Calculated properties

gaseous Ge(CH2SiMe3)Cl3, name: trichloro(trimethylsilylmethyl)germane by ωB97M-V//ωB97X-D3(BJ) (remark: not checked against measurements) → vertical IE 10.54 eV, IE_ad 9.56 eV, adiabatic electron affinity Eea 1.30 eV, anion VDE 3.21 eV
gaseous Ru(C4H6)(CO)3, name: (butadiene)tricarbonylruthenium by ωB97M-V//ωB97X-D3(BJ) (remark: not checked against measurements) → vertical IE 8.30 eV, IE_ad 7.54 eV, EA_ad (rearranged anion structure) 0.30 eV, anion vertical detachment energy (after anion rearrangement) 2.26 eV
gaseous SnH2(OMe), name: dihydrido(methoxo)tin by PBE0-D3(BJ)//ωB97X-D3(BJ) (remark: not checked against measurements) → vertical IE 8.18 eV, IE_ad 7.33 eV, vertical electron affinity (VEA) 1.40 eV, adiabatic electron affinity Eea 2.12 eV, anion VDE 2.67 eV
gaseous InMe2Ph, name: dimethyl(phenyl)indium by PBE0-D3(BJ)//ωB97X-D3(BJ) (remark: not checked against measurements) → vertical IE 8.59 eV, IE_ad 7.89 eV, adiabatic electron affinity Eea 0.47 eV, anion VDE 1.21 eV